First-principles data

YScGaN3 (P3m1) ((0001) biaxial strain, ε = -1.5%) was studied in PBEsol, where its bulk modulus equals 215 GPa.

Within LDA, wurtzite AlN (P6_3mc) ((0001) biaxial strain, ε∥ = +2%, ε⊥ = 0) is found to have a mean electron mass of 0.29 electron masses.